First-principles data

3C-GaP, Hf-on-Ga substitution, charge -1, spin 1, about C3v symmetry, nucleus: P with 3 Ga at 2.34 Å and 1 Hf at 2.48 Å, 2.48 Å from the atom with the most spin, mean of 3 alike by PBEsol on HSE06 geometries (remark: the isotropic part lacks core polarization; in a test radical the isotropic part was over 25% off the all-electron value) => isotropic component of the phosphorus-31 hyperfine tensor -30.4 MHz, ³¹P anisotropic hyperfine coupling constant b (A∥ = a + 2b) -0.64 MHz